The band of the O-H stretch of weakly hydrogen-bonded OH bonded to Si (the lower in wavenumber of 2 such; one mode per cell) at the reacting site before the step Ga-O-H* + HfCl4 → Ga-O-HfCl3* + HCl (earlier: GaMe3 binds at O-H and loses Me as CH4, then H2O replaces the grafted group's Me with OH, releasing CH4 (twice)) on α-cristobalite SiO2(101) slab bearing 4.9 single silanols (≡Si-OH) per square nanometer of surface (1.6 nm² cell) was studied in rev-vdW-DF2, where its mean length of the stretching bonds equals 0.980 Å.
The band of the symmetric C-H stretch of CH2 bonded to C and Zn (mixed with the C-H stretch of CH3 bonded to C; one mode per cell) at the reacting site after the step ZnEt2 → ZnEt* + Et* on Ru(0001), with a quarter layer of O in hcp hollows (2×2) (1.0 nm² cell) was studied in r2SCAN+rVV10 (remark: the product may have lower forms), where its mean length of the stretching bonds equals 1.095 Å and its Cartesian force constant between the bond's two atoms (along the bond) equals 29.5 eV/Å².
The band of the O-H stretch of OH bonded to Hf (one mode per cell) at the reacting site before the step O-H* + TiCl4 → O-TiCl3* + HCl on hydroxylated monoclinic HfO2(-111), with 2.3 terminal OH and 2.3 bridging OH per nm² (1.3 nm² cell) was studied in PBEsol, where its mean length of the stretching bonds equals 0.972 Å.
Within PBEsol, the band of the Ru-C stretch of CH bonded to two C and Ru (2 modes per cell) at the reacting site after the step N-H* + RuCp2 → N-Ru(C5H5)* + CpH on β-Si3N4(0001) surface terminated with 6.0 NH2 and 6.0 NH per nm² (1.5 nm² cell) (remark: the product may have lower forms) is found to have a mean length of the stretching bonds of 2.105 Å.
The band of the Si-Cl stretch of Cl bonded to Si (one mode per cell) at the reacting site before the step Cl* + H* → HCl(g) (at the two atoms of one dimer (Si-Cl and Si-H)) on otherwise pristine 2×1-reconstructed silicon (001) surface (2.4 nm² cell) was studied in r2SCAN+rVV10, where its mean length of the stretching bonds equals 2.076 Å and its Cartesian force constant between the bond's two atoms (along the bond) equals 13.6 eV/Å².
The band of the Co-C stretch of C bonded to Co, O and three Rh (mixed with the skeletal bend at Rh bonded to C, O and 9 Rh; the lower in wavenumber of 2 such; one mode per cell) at the reacting site after the step CoCp(CO)2 → Co(C5H5)(CO)* + CO* on Rh(111) (clean) (1.0 nm² cell) was studied in r2SCAN+rVV10 (remark: the product may have lower forms), where its mean length of the stretching bonds equals 1.824 Å, its Cartesian force constant between the bond's two atoms (along the bond) equals 8.3 eV/Å² and its share of the named motion in the band equals 21 %.
Within PBEsol, the band of the W-F stretch of F bonded to W (mixed with the W-O stretch of OH bonded to Ga and W; skeletal bend at W bonded to five F and two O; the 3rd highest in wavenumber of 3 such; one mode per cell) at the reacting site before the step O-WF5* + H2O → O-WF4(OH)* + HF (earlier: WF6 binds at O-H and loses F as HF) on amorphous InGaZnO4 with a surface OH density of 6.9 nm⁻² (1.2 nm² cell) (remark: one small patch, and a learned potential made the glass) is found to have a mean length of the stretching bonds of 1.919 Å.
The band of the O-H stretch of hydrogen-bonded OH bonded to three Al (the highest in wavenumber of 3 such; one mode per cell) at the reacting site after the step O-H* + SiMe3(NMe2) → O-SiMe3* + HNMe2 on hydroxylated α-Al2O3(1-102) (4.1 terminal OH/nm², 4.1 bridging OH/nm²) (1.2 nm² cell) was studied in PBEsol (remark: the product may have lower forms), where its mean length of the stretching bonds equals 1.040 Å.